DFT results

## Pt (platinum) (space group Fm3̄m), 60° dislocation with Burgers vector 1/2⟨110⟩, b = 1/2⟨110⟩, line direction ⟨110⟩, slip plane (111), periodic dislocation dipole, core separation 22 Å
PBEsol results
remark: not checked against measurements; includes a splitting whose width the cell sets
core energy for a core radius of one Burgers vector: 0.112 eV/Å